single interstitial Sb atom in a-Si2N2O, charge state 0, averaged over cells / PBEsol on r²SCAN geometries (remark: not checked against measurements; a learned potential made the glass; the guest binds to a flaw of the glass in some cells) / E_m for migration 10 Å away from the lowest-energy site 3.53 eV
interstitial O in amorphous InGaZnO4 (cooled at 270 K/ps), at a site where it rests at charge 0 as a peroxide ion, with O bonded to Ga at 1.95 Å, Zn at 2.02 Å, and O bonded to Zn at 1.95 Å, In at 2.15 Å, Fermi level at the conduction band minimum, against ½O2 / DD-PBE0 (remark: a learned potential made the glass; not checked against measurements, and a related check on crystals missed; one site in one model) / energy required to form the defect in charge state 0 0.63 eV / energy required to form the defect in charge state -2 -2.17 eV
bare Cu(111), reaction HfCp(NMe2)3 → C11H22HfN3* + H* (by C-H scission; HfCp(NMe2)3 = (cyclopentadienyl)tris(dimethylamido)hafnium) at a full inhibitor layer of methanethiol (bound by MeSH → CH3S* + ½ H2; 6.1 per nm²), 1.48 nm² cell / rev-vdW-DF2//r²SCAN+rVV10 (remark: not checked against measurements; the inhibitors move aside, over an unknown barrier) / transition-state energy relative to the separated reactants 1.59 eV / ΔE‡ (from the adsorbed state) 2.22 eV / transition-state energy difference between the inhibited and uninhibited surfaces (inhibited − uninhibited, each at its best site) 1.93 eV
Ti substituting for Ru at the Σ3 (111)[1-10] symmetric tilt grain boundary in RuAl with the CsCl structure, 1 solute atom per 0.62 nm² / RPBE (remark: not checked against measurements) / segregation energy at the most stable site, relative to a substitutional site in bulk RuAl (negative = favorable segregation) -0.66 eV